{"compound": "LiSrRhF6", "space_group": "P312", "method": "r2SCAN meta-GGA", "NN Rh–F separation [Å]": 1.98, "NN Li–F separation [Å]": 2.03, "NN Sr–F separation [Å]": 2.42}
{"compound": "Ni2GaAs", "space_group": "P21/c", "method": "r2SCAN meta-GGA", "V/N [Å³ per atom]": 13.4}